Computed values

With HSE06 hybrid DFT, we obtain for Hg3Zn5S5Se3 in P3m1 (biaxially strained by -1% in the (0001) plane) a calculated smallest direct gap of 0.633 eV.
Calculations on double perovskite Ba2FeMoO6 in Fm-3m (-2.4% biaxial strain in the (110) plane, other dimensions held) with r2SCAN meta-GGA (remark: doubtful) yield an energy relative to the unstrained structure of 20.05 meV/atom.
With r2SCAN meta-GGA, we obtain for HfZr3Ti3Sn in P3m1 an enthalpy of formation of -0.09 eV atom⁻¹.
Calculations on MgLaScO4 in Aem2 with DFT (PBEsol) (remark: doubtful) yield a directional harmonic mean hole mass ⟨1/mh*⟩⁻¹ of 3.906 m_0.
Calculations on Ti2FeIr2PdAl2 in P-4m2 with HSE06 hybrid DFT yield an enthalpy of formation of -0.91 eV atom⁻¹.
Calculations on PtCoNi in P3m1 with r2SCAN+rVV10 yield an average DOS within approximately ±0.2 eV of the Fermi level of 0.980 states/eV per atom, a near-EF spin polarization of -65.97 % and a largest atomic spin magnetic moment of 2.112 Bohr magnetons.
Calculations on In4ZrTe4 in P-1 with N12 yield an enthalpy of formation of -0.31 eV atom⁻¹.
Calculations on MgCdSTe in R3m with DFT (PBEsol) yield an enthalpy of formation of -0.75 eV atom⁻¹.
With DFT (PBEsol), we obtain for TiTaNiSi3 in Amm2 an enthalpy of formation of -0.50 eV atom⁻¹.
Calculations on Nb2PtSi2 in Immm with PET-OMat-S (machine-learned potential) yield an incompressibility of 201 GPa.
With DFT (PBEsol), we obtain for EuOH in R-3m an enthalpy of formation of -1.93 eV atom⁻¹.
Calculations on Zr8W in I4/mmm (biaxially strained by -0.5% in the (001) plane) with HSE06 hybrid DFT yield an average DOS within approximately ±0.2 eV of the Fermi level of 1.305 states/eV per atom.
Calculations on ZrTi2Se6 in C2/m (biaxially strained by -1% in the (001) plane) with r2SCAN+D3(BJ) yield a mean atomic volume of 23.6 A^3/atom.
With r2SCAN meta-GGA, we obtain for Ba8Cu3Au3Zn2 in Fmm2 (Fmm2 ordered phase, 100% dissimilar pairs) an enthalpy of formation of -0.33 eV atom⁻¹.
Calculations on a two-dimensional structure of Mo2S2SeTe (+0.8% in-plane biaxial strain) with DFT-LDA (remark: doubtful) yield an ionization potential (IP) of 5.92 eV.
With DFT (PBEsol), we obtain for Ge5Si10C in P3m1 (biaxially strained by +1% in the (0001) plane) a mean atomic volume of 20.1 A^3/atom.